Simulation summary

* orthorhombic Cu5Ga3 (space group Cmmm, No. 65): DFT-r2SCAN absorption of a small sphere in water (400 to 700 nm) 17 μm²/μm³, absorption of a small sphere in water (700 to 1350 nm) 2.6 μm²/μm³
* tetragonal UPTe (space group I4/mmm, No. 139): DFT-r2SCAN absorption of a small sphere in water (400 to 700 nm) 13 μm²/μm³, absorption of a small sphere in water (700 to 1350 nm) 5.1 μm²/μm³
* Hf2TaAl (space group P4/mmm): DFT-r2SCAN absorption of a small sphere in water (400 to 700 nm) 12 μm²/μm³, absorption of a small sphere in water (700 to 1350 nm) 5.8 μm²/μm³
* monoclinic Y2RuSi (space group P21/m, No. 11): DFT-r2SCAN absorption of a small sphere in water (400 to 700 nm) 17 μm²/μm³, absorption of a small sphere in water (700 to 1350 nm) 5.4 μm²/μm³